First-principles data

Within DFT-r2SCAN, V4Ru5Pd (P4/mmm, No. 123) is found to have a site moments (Pd) of -0.04 μB.
Within r2SCAN+rVV10, Fr2Np2S5 (Cmce, No. 64) is found to have a site moments (Np) of 2.97 μB.